Computed values

r²SCAN on HSE06 geometries run on ordered Hf0.5Zr0.5O2 (#7), Al–Sc defect pair (Al(Zr)–Sc(Hf)), polar orthorhombic phase, Hf and Zr in alternate (001) planes, charge -1, spin 1/2, about C1 symmetry, nucleus: O with 1 Al at 1.94 Å, 1 Sc at 2.41 Å and 1 Zr at 2.41 Å, with the most spin (remark: this charge is never the stable one) finished: quadrupole coupling eQVzz/h of ¹⁷O = -12.8 MHz, net spin on the atom (in its Voronoi cell) = 0.794 electrons
r²SCAN on HSE06 geometries run on HfO2 (Pca21), Ti on Hf's site, charge -1, spin 1/2, about C1 symmetry, nucleus: O with 2 Hf at 2.01 to 2.10 Å and 1 Ti at 2.11 Å, 2.11 Å from the atom with the most spin (remark: the electron may be partly the host's own) finished: quadrupole coupling eQVzz/h of ¹⁷O = 1.68 MHz, net spin on the atom (in its Voronoi cell) = 0.011 electrons
r²SCAN on HSE06 geometries run on bixbyite indium sesquioxide, Si–Zn defect pair (Si(In)–Zn(In)), charge +1, spin 1/2, on the In site with 6 O at a mean 2.19 Å and the In site with 6 O at a mean 2.19 Å, about C1 symmetry, nucleus: O with 3 In at 2.12 to 2.20 Å and 1 O at 2.23 Å, with the most spin (remark: a lower, rearranged state exists) finished: quadrupole coupling eQVzz/h of ¹⁷O = -6.76 MHz, net spin on the atom (in its Voronoi cell) = 0.535 electrons
r²SCAN on HSE06 geometries run on α-aluminium oxide (#167), Cl–Cl defect pair (Cl(O)–Cl(O)), charge +1, spin 1/2, about C1 symmetry, nucleus: O with 4 Al at 1.84 to 1.97 Å, 2.63 Å from the atom with the most spin (remark: this charge is never the stable one) finished: quadrupole coupling eQVzz/h of ¹⁷O = 1.93 MHz, net spin on the atom (in its Voronoi cell) = 0.094 electrons
PBEsol on HSE06 geometries run on cubic yttrium(III) oxide, Ca–F defect pair (Ca(Y)–F(O)), charge +1, spin 1/2, on the Y site with 6 O at a mean 2.28 Å, about C1 symmetry, nucleus: O with 4 Y at 2.24 to 2.34 Å, 2.84 Å from the atom with the most spin (remark: the sign means little, as η is near 1) finished: quadrupole coupling eQVzz/h of ¹⁷O = -1.43 MHz
DD-PBE0 on HSE06 geometries run on rutile titania (#136), Mg–vacancy defect pair (Mg(Ti)–V(O)), charge -1, spin 1/2, about C1 symmetry, nucleus: O with 3 Ti at 1.88 to 2.04 Å, 2.04 Å from the atom with the most spin, mean of 2 alike (remark: the sign means little, as η is near 1) finished: quadrupole coupling eQVzz/h of ¹⁷O = 1.15 MHz
r²SCAN on HSE06 geometries run on baddeleyite (zirconium oxide), Co on the Zr site (Co(Zr)), charge +2, spin 5/2, about C1 symmetry, nucleus: O with 1 Co at 2.08 Å and 3 Zr at 2.11 to 2.23 Å, 2.08 Å from the atom with the most spin (remark: a lower, rearranged state exists; the ground state is unsure) finished: quadrupole coupling eQVzz/h of ¹⁷O = -2.22 MHz, net spin on the atom (in its Voronoi cell) = 0.110 electrons
r²SCAN on HSE06 geometries run on hexagonal lanthanum(III) oxide, Cr on the La site (Cr(La)), charge 0, spin 3/2, about Cs symmetry, nucleus: O with 1 Cr at 1.94 Å and 3 La at 2.47 to 2.54 Å, 1.94 Å from the atom with the most spin finished: quadrupole coupling eQVzz/h of ¹⁷O = 1.04 MHz, net spin on the atom (in its Voronoi cell) = 0.045 electrons
PBEsol on HSE06 geometries run on disilicon dinitride oxide (#36), Bi on the Si site (Bi(Si)), charge 0, spin 1/2, about C1 symmetry, nucleus: O with 1 Si at 1.63 Å and 1 Bi at 2.10 Å, with the most spin (remark: the sign means little, as η is near 1) finished: quadrupole coupling eQVzz/h of ¹⁷O = 3.93 MHz
r²SCAN on HSE06 geometries run on low quartz (silicon dioxide), Al–Sn defect pair (Al(Si)–Sn(Si)), charge 0, spin 1/2, about C1 symmetry, nucleus: O with 1 Al at 1.82 Å and 1 Sn at 1.98 Å, with the most spin (remark: HSE06, which gave the structure, may spread the hole too far) finished: quadrupole coupling eQVzz/h of ¹⁷O = -8.74 MHz, net spin on the atom (in its Voronoi cell) = 0.635 electrons
r²SCAN on HSE06 geometries run on aluminum nitride, Ge–O defect pair (Ge(Al)–O(N)), charge +1, spin 1/2, about Cs symmetry, nucleus: O with 3 Al at 1.83 to 1.84 Å, part of the defect, 2.48 Å from the atom with the most spin (remark: this charge is never the stable one) finished: quadrupole coupling eQVzz/h of ¹⁷O = 2.34 MHz, net spin on the atom (in its Voronoi cell) = 0.166 electrons
r²SCAN on HSE06 geometries run on α-quartz germanium oxide, Al–P defect pair (Al(Ge)–P(Ge)), charge +1, spin 1/2, about C1 symmetry, nucleus: O with 1 Al at 1.71 Å and 1 Ge at 1.73 Å, 2.7 Å from the atom with the most spin (remark: HSE06, which gave the structure, may spread the hole too far) finished: quadrupole coupling eQVzz/h of ¹⁷O = -4.75 MHz, net spin on the atom (in its Voronoi cell) = 0.160 electrons
r²SCAN on HSE06 geometries run on rutile stannic oxide (#136), W on the Sn site (W(Sn)), charge +1, spin 1/2, about D2h symmetry, nucleus: O with 3 Sn at 2.06 to 2.08 Å, 3.8 Å from the atom with the most spin, mean of 4 alike (remark: sensitive to the k-mesh) finished: quadrupole coupling eQVzz/h of ¹⁷O = 6.45 MHz, net spin on the atom (in its Voronoi cell) = 0.008 electrons
HSE06 run on zircon (ZrSiO4), oxygen divacancy (V(O)–V(O)), charge -3, spin 1/2, about C1 symmetry, nucleus: O with 1 Si at 1.70 Å and 2 Zr at 2.10 to 2.20 Å, 3.8 Å from the atom with the most spin (remark: the sign means little, as η is near 1) finished: quadrupole coupling eQVzz/h of ¹⁷O = -2.53 MHz, field-gradient asymmetry η = 0.95
r²SCAN on HSE06 geometries run on hafnium orthosilicate (#141), N–Si defect pair (N(O)–Si(Hf)), charge 0, spin 1/2, about Cs symmetry, nucleus: O with 1 Si at 1.63 Å and 2 Hf at 2.12 to 2.28 Å, 2.92 Å from the atom with the most spin, mean of 2 alike finished: quadrupole coupling eQVzz/h of ¹⁷O = -2.93 MHz, net spin on the atom (in its Voronoi cell) = 0.011 electrons
r²SCAN on HSE06 geometries run on magnesia, Sc–vacancy defect pair (Sc(Mg)–V(Mg)), charge 0, spin 1/2, about Cs symmetry, nucleus: O with 6 Mg at 2.08 to 2.14 Å, 2.93 Å from the atom with the most spin (remark: HSE06, which gave the structure, may spread the hole too far) finished: quadrupole coupling eQVzz/h of ¹⁷O = -0.80 MHz, net spin on the atom (in its Voronoi cell) = 0.038 electrons